DFT results

HSEsol run on tetragonal Y₂ZrAs₃ (110) in I4/mmm, 11.3 Å thick film finished: work function = 3.55 eV